La2Mg3Ni2Zn in Cm, #8 | DFT (r2SCAN) | electrons outside the atoms per formula unit: 0.24
CmIO5 in C2/c, #15 | hybrid DFT (HSE06) | computed band gap: 2.85 eV
Ca2InGe in P2_1/m, #11 | DFT (r2SCAN) | elastic constant (C11): 81.2 GPa | elastic constant (C12): 23.2 GPa | elastic constant (C13): 23.9 GPa | elastic constant (C22): 94.3 GPa | elastic constant (C23): 24.2 GPa | elastic constant (C33): 68.8 GPa
Zr6TiSb2 in P-62m, #189 | DFT (r2SCAN) | electrons outside the atoms per formula unit: 0.04
Y6Ni2Bi in Immm, #71 | DFT (r2SCAN) | resistivity times mean free path along worst axis: 41.5 ×10⁻¹⁶ Ω m²
Nb6Al7 in R-3m, #166 | DFT (r2SCAN) | elastic constant (C11): 289 GPa | elastic constant (C12): 91.8 GPa | elastic constant (C13): 87.4 GPa | elastic constant (C33): 305 GPa | elastic constant (C44): 92.6 GPa | elastic constant (C14): -6.1 GPa
Eu3Ge5 in Cmcm, #63 | DFT (r2SCAN) | states at the Fermi level per eV per atom of its element (Eu 5d): 0.38 | states at the Fermi level per eV per atom of its element (Eu 4f): 0.59 | states at the Fermi level per eV per atom of its element (Ge 4s): 0.018 | states at the Fermi level per eV per atom of its element (Ge 4p): 0.23
CrFe14Si in Cmmm, #65 | DFT (r2SCAN) | electrons per atom (filled shells, Cr 3d): 5.0 | band centre from the Fermi level (filled shells, Cr 3d): -3.20 eV | electrons per atom (filled shells, Fe 3d): 6.8 | band centre from the Fermi level (filled shells, Fe 3d): -2.54 eV | electrons per atom (filled shells, Si 3p): 3.3 | band centre from the Fermi level (filled shells, Si 3p): -4.63 eV